Within optB88-vdW, La2CoNiS6 (space group R-3) is found to have a N(E) within ~0.2 eV of E_F of 0.655 states/eV per atom.
Within BEEF-vdW, orthorhombic Mg1 O2 Rb2 (space group No. 72) is found to have a bulk modulus B_0 of 32 GPa.